Computed values

| compound | space group | system | theory | remark | result |
|---|---|---|---|---|---|
| α-cristobalite-type SiO2(101) with a surface fluorine concentration of 4.9 × 10¹⁸ atoms m⁻² | - | N atom (bonded to 2 C and Hf, and to Si of the surface) of intact adsorbed Hf(NEtMe)4, coverage 0.61 per nm² | HSE06 ΔSCF on r2SCAN+rVV10 geometries | not checked against measurements | XPS chemical shift of N 1s referenced to N bonded to 2 C and one Hf in TEMAHf vapor 2.30 eV |
| bare AlN (10-10) surface | - | reaction B(C2H5)3(g) → B(C2H5)2* + C2H5* (dissociative adsorption; B(C2H5)2 goes to the N atom and C2H5 to the Al atom) at two top atoms that face each other across a trough (bare Al and bare N), 1.23 nm² cell | RPBE//r2SCAN+rVV10 | r2SCAN+rVV10 missed its lab check on barriers | reaction barrier with respect to the adsorbed initial state 0.27 eV; barrier height measured from the separated reactants 0.41 eV; reverse barrier 0.36 eV; overall ΔE‡ (greatest rise from any state to any that follows it) 0.41 eV |
| monoclinic ZrO2 | P2_1/c | substitutional antimony impurity at the zirconium site, charge +1, no free-carrier scattering, averaged over directions | HSE06 (partly with r2SCAN force constants) + T-matrix and Boltzmann transport | the same calculation in r2SCAN missed its lab check on dopants that give free carriers; the defect's scattering is probably a little low; the host's anharmonic force constants fit less well than usual | κ_lat(300 K) at a defect concentration of 1×10²¹ cm⁻³ 5.80 W m⁻¹ K⁻¹ |
| amorphous 3:2:1 indium-gallium-zinc oxide | - | In atom (bonded to 6 O at 2.11 to 2.28 Å) (the higher in coupling of 2 such), defect-free, quenched sample 5 | HSE06 on r2SCAN geometries | such values missed their lab check, which had only other elements; a learned potential made the glass | ¹¹⁵In quadrupolar coupling constant C_Q 182 MHz |
| amorphous oxide of Ga and Zn in the atomic ratio 1:5 | - | 8 non-hydroxyl O atoms (those within 4 Å of the defect) at interstitial H (charge +1; as a hydroxyl; nearest metals Zn at 2.6 Å, Zn at 2.6 Å, Zn at 2.7 Å, Zn at 3.1 Å and Ga at 3.4 Å) | DFT (r2SCAN) | not checked against measurements; a learned potential made the glass; includes a lasting rearrangement of the glass; without the cell's charged background, about 0.2 eV higher per unit of positive charge | site-averaged initial-state O 1s CLBE shift relative to the same sites without the defect 0.01 eV |
| 2H-WS2 | P6_3/mmc | vacancy–carbon complex (V_W–C_S), 2H polytype, at the measured lattice, charge 0, C1 symmetry, local vibrational mode: the 4th highest of 6, mostly of atoms other than the defect's C | DFT (r2SCAN) | may lie within the host's longitudinal optical band | vibrational frequency in the harmonic approximation 456 cm-1 |
| bare β-Ga2O3(010) | - | ordered monolayer of the sulfonic acid C18H38O3S (R-SO3H → RSO3* + H*, R = octadecyl, H* on a surface anion), 4.37 molecules per nm², 3 per cell | optB88-vdW on rev-vdW-DF2 geometries | not checked against measurements; the uncoated surface has a lower, rebuilt form | monolayer formation energy per molecule from the uncoated substrate and the vapor (negative values favorable) -4.89 eV |
| amorphous oxide of In and Zn in the atomic ratio 5:1 | - | O atom (bonded to 1 In and 3 Zn; 3.86 Å from the defect) at interstitial H (charge -1; as a hydroxyl; nearest metals Zn at 2.5 Å, Zn at 2.7 Å, In at 2.8 Å, In at 2.8 Å and In at 2.9 Å) | LAK on r2SCAN geometries | such values missed their lab check; a learned potential made the glass; it may ionize in a larger cell; metals trap two of the electrons, and in HSE06 such forms are almost never as stable as charge +1 | ¹⁷O quadrupole coupling constant (C_Q) -2.76 MHz |
| ordered Hf0.5Zr0.5O2 | Pc | yttrium–strontium complex (Y_Hf–Sr_Hf), polar orthorhombic phase, Hf and Zr in alternate (001) planes, charge -1, atom: O with 1 O at 1.49 Å, 1 Zr at 2.14 Å, 1 Y at 2.24 Å and 1 Sr at 2.48 Å, 2.2 Å from the defect | HSE06 ΔSCF on r2SCAN geometries | such values missed their lab check | O 1s BE shift referenced to the same crystallographic site in the pristine host 3.05 eV; O 1s XPS chemical shift vs. the mean of all oxygen sites in the defect-free crystal 2.81 eV |
| Cu_2 on hydroxylated monoclinic HfO2(-111), terminal OH density 2.3 nm⁻², bridging OH density 2.3 nm⁻² | - | lowest form found, unreacted with the surface | r2SCAN+rVV10 | this method missed its lab check | island binding energy per atom with respect to well-separated adatoms (> 0 if bound) 0.96 eV; binding energy of one atom to the rest of the adsorbed cluster, relative to an isolated adatom (positive if bound) 1.93 eV |
| amorphous oxide of Ga and Zn in the atomic ratio 1:2 | - | Ga atom (bonded to 4 O; 3.53 Å from the defect) at interstitial H (charge -1; as a hydroxyl; nearest metals Ga at 2.3 Å, Zn at 2.4 Å, Ga at 2.6 Å, Ga at 2.7 Å and Zn at 2.8 Å) | HSE06 on r2SCAN geometries | such values missed their lab check; a learned potential made the glass; it may ionize in a larger cell; metals trap two of the electrons, and in HSE06 such forms are almost never as stable as charge +1; the sign means little, as η is near 1 | quadrupole interaction constant C_Q of the ⁷¹Ga nucleus -17.5 MHz |
| gaseous RuH(PH2)(CO)3 | - | - | ωB97X-D3(BJ) | - | magnitude of the dipole moment 0.57 D |
| β-Si3N4(0001) with 6.0 NH2 and 6.0 NH per nm² | - | band of the antisymmetric N-H stretch of weakly hydrogen-bonded NH2 bonded to Hf and Si (the lower in wavenumber of 2 such; one mode per cell) at the reacting site after the step N-H* + N-Hf(NH2)3* → (N)2Hf(NH2)2* + NH3 (earlier: HfCl4 binds at N-H and loses Cl as HCl, then NH3 replaces the grafted group's Cl with NH2, releasing HCl (three times)), 1.5 nm² cell | DFT-PBEsol | not checked against measurements; the product may have lower forms; rough, from few k-points | infrared intensity per cell, sum of the two in-plane polarizations 32 km/mol |
| initially bare GaAs(110), after adsorbing 4.4 Br per nm² | - | reaction HBr(g) → Br(surface) + 1/2 H2(g), 1.35 nm² cell | HSE06//r2SCAN+rVV10 | r2SCAN+rVV10 missed its lab check on metals; a rebuilt layer, which a real surface needn't reach | mean energy of reaction for building up this coverage from zero -0.88 eV |
| reactant complex of the gas-phase abstraction Al(CH3CH(CH3)O)(CH3)2 + F → Al(CH3C(CH3)O)(CH3)2 + HF | - | doublet | PW6B95-D3(BJ)//ωB97X-D3(BJ) | not checked against measurements | enthalpy relative to the separated reactants at 298 K -348.1 kJ mol⁻¹ |
| individual Au atom on the (100) surface of Ni | - | - | r2SCAN+rVV10 | this method missed its lab check on metal adatoms | energy of adsorption from the free atom (negative for stable adsorption) -4.012 eV |
| h-BN | - | magnesium–carbon complex (Mg_B–C_B), at the measured lattice, charge +1, spin 1/2, about C1 symmetry, nucleus: N with 3 B at 1.45 to 1.46 Å, 2.41 Å from the atom with the most spin | PBEsol on HSE06 geometries | the sign means little, as η is near 1 | e²Qq/h (¹⁴N) 0.19 MHz |
| a-InGaZnO4 (cooling rate 270 K/ps) | - | Zn atom (bonded to 4 O; 3.52 Å from the defect) at an O vacancy with one H 4.6 Å away (charge +1; as H on metal; the missing O was bonded to 1 In and 3 Zn; the metals nearest to the vacant site are Zn at 1.9 Å, Zn at 2.3 Å, In at 2.6 Å, Zn at 2.9 Å and Ga at 3.2 Å) | DFT (r2SCAN) | not checked against measurements; a learned potential made the glass; includes a lasting rearrangement of the glass; without the cell's charged background, about 0.2 eV higher per unit of positive charge; with the core hole its sign may differ | Zn 1s BE shift (initial state only) vs. mean Zn BE of the defect-free film -0.42 eV; initial-state Zn 1s core-level binding energy shift relative to the same atom in the defect-free structure -0.16 eV |
| trigonal V2N | P-31m | oxygen interstitial, most stable site, O next to 6 V and 2 N | DFT (r2SCAN) | rough, from a coarse k-mesh | relaxation volume 4.3 Å³ |
| an O vacancy with added 2 H near the interface of amorphous Al2O3 on SnO(001) | - | 2.7 Å into the SnO from interface 1 | HSE06+D3(BJ) | one site in one model; the passivant doesn't stay bonded at the defect; this method missed its lab check | isotropic Sn-119 hyperfine coupling constant of the atom with the largest spin density, charge state +1 653.7 MHz |
| hexagonal Os | P6_3/mmc | unsupported (0001) film with a thickness of 0.65 nm, made, 3 atomic layers, with 7.7 H atoms/nm² adsorbed in an ordered layer on the top face, 300 K, current along [11-20] | RPBE on rescaled r2SCAN geometries | not checked against measurements | Sharvin conductance per unit width 10.2 G₀/nm; ballistic conductance per unit cross-sectional area 1.21 ×10¹⁵ S/m²; (G_bal/A)/(G_bal/A)_bulk 1.04; electrical conductivity normalized to the bulk value for the same constant relaxation time 0.761; G_bal/G_bal,clean along the same crystal direction 0.824 |
| Au(111) (clean surface) | - | surface Au atom (bonded to 9 Au, and to Cl of the adsorbate; level with the adsorbate-free surface's top heavy atom; one of 3 alike) beside the adsorbed product of the step MoO2Cl2 → MoO2Cl* + Cl*, coverage 0.86 per nm² | r2SCAN on r2SCAN+rVV10 geometries | the real surface's full reconstruction is left out; the product may have lower forms | ground-state Bader charge of Au 0.08 e; Bader atomic charge q(Au) in the core-hole final state, hole charge counted 0.41 e |
| rutile SnO2 | - | substitutional gold impurity at the tin site, charge -1, spin 1, about D2h symmetry, nucleus: Sn with 6 O at 2.02 to 2.08 Å, 3.2 Å from the atom with the most spin, mean of 2 alike | r2SCAN on HSE06 geometries | the ground state is unsure | net spin within the atom's Voronoi cell 0.002 electrons |
| cubic ScAl3 | Pm-3m | L12 structure, in shear on (001) along [110], other stresses relaxed | DFT-PBEsol | past the first instability in r2SCAN | true shear stress τ at γ = 24.5% 11.8 GPa; true shear stress τ at γ = 28% 12.1 GPa; true shear stress τ at γ = 31.5% 11.9 GPa; true shear stress τ at γ = 35% 11.0 GPa |
| amorphous In-Ga oxide (In:Ga = 3:1) | - | O atom (bonded to 2 In and 1 Ga; 3.73 Å from the defect) at interstitial H (charge +1; as a hydroxyl; nearest metals In at 2.7 Å, In at 2.7 Å, In at 2.8 Å, In at 2.9 Å and In at 3.0 Å) | DFT (r2SCAN) | such values missed their lab check; a learned potential made the glass; includes a lasting rearrangement of the glass | ¹⁷O quadrupole coupling constant (C_Q) 5.13 MHz; electric field gradient asymmetry parameter 0.42 |
| amorphous In-Ga-Zn oxide (In:Ga:Zn = 3:1:1) | - | O atom (neighbours In at 2.08 Å (which has 5 O), In at 2.20 Å (6 O), In at 2.22 Å (5 O), In at 2.34 Å (5 O); 2.47 Å from the defect) at an O vacancy (charge +2; the missing O was bonded to 3 In and 1 Zn; nearest metals In at 2.2 Å, In at 2.4 Å, Zn at 2.7 Å, In at 2.7 Å and Zn at 2.9 Å), 1 eV broadening, energy scale calibrated to ZnO's measured peak | r2SCAN with half a core hole | not checked against measurements; a learned potential made the glass | O K-edge absorption cross section at the 1st of 2 peaks 1.31 Mb; O K-edge XANES peak height (absolute cross section, 2nd of 2 peaks) 0.72 Mb |
| amorphous 10:1:1 indium-gallium-zinc oxide | - | O atom (neighbours In at 2.05 Å (which has 5 O), In at 2.07 Å (6 O), In at 2.12 Å (5 O)), defect-free, quenched sample 5 | DFT (r2SCAN) | not checked against measurements; a learned potential made the glass | O 1s BE shift (initial state only) vs. mean O BE of the defect-free film 0.09 eV |
| cubic BP | F-43m | substitutional C solute on the B site at a coherent (111) twin boundary, a rotation twin, charge +1 | HSE06 on r2SCAN geometries (VASP) | not checked against measurements; uncertain by about 0.005 eV from the potential step across the fault | dopant segregation energy at the site closest to the fault plane, taken from the side of the polar fault with the lower dopant energy, negative values meaning segregation is favored 0.045 eV; dopant segregation energy at the most favorable site near the fault, taken from the side of the polar fault with the lower dopant energy, negative values meaning segregation is favored 0.012 eV |
| aqueous reaction in which the HO2⁻ anion oxidizes the germanium–silicon bond of the SiGe model cluster GeH2F-SiH3 | - | 3 further explicit waters, etchant at 1 mol/L, an alternative to the lowest path found, multistep oxidation | r2SCAN-D4/SMD//B3LYP-D4 | this method missed its lab check; rough, as a constrained structure stands in for a saddle; the vibrations don't confirm a saddle; ωB97M-V's barriers for Ge and SiGe are far above those from measured etch rates | Gibbs energy of activation at 25 °C taken as the largest increase from the reactants or any preceding minimum 36.4 kJ mol⁻¹ |
| O3 adsorbed on Ge(110)-(1×1)-H with monolayer H termination of the top Ge atoms | - | coverage 0.74 per nm², intact | HSE06-D3//r2SCAN+rVV10 | not checked against measurements; the gap nearly closes, so it's sensitive to the cell and method; at best metastable, as a reacted form is lower in r2SCAN+rVV10 | adsorption energy E_ads (negative = exothermic) -0.11 eV |
| Zr substitution at Mo paired with a neighbouring H adatom, free-standing 2D 2H-MoTe2 | - | - | hybrid DFT (HSE06) | the same atoms are lower as another defect; such values missed their lab check | (+1/0) charge transition level above the VBM -0.10 eV; (+1/0) charge transition level below the CBM 1.67 eV; charge-state transition energy E(+1/0) on the absolute vacuum scale -5.32 eV; (0/-1) charge transition level above the VBM 0.60 eV; (0/-1) charge transition level below the CBM 0.97 eV; charge-state transition energy E(0/-1) on the absolute vacuum scale -4.62 eV |
| 4H-SiC | P63mc | As on Si's site next to interstitial H, on the quasi-cubic site of Si, net spin 0 μB at charge +2 and 1 μB at charge +1, in a metastable form at charge +2 | DFT (r2SCAN) | one charge is never the lowest (negative U); the pair isn't bound at some charges; one vibration describes it poorly; such values missed their lab check | dimensionless Huang–Rhys coupling constant S for the defect relaxing in charge state +2 from its charge +1 geometry 8.2; effective phonon energy ħΩ in charge state +2, along the +2/+1 configuration coordinate 154 meV; effective phonon energy ħΩ in charge state +1, along the +2/+1 configuration coordinate 147 meV |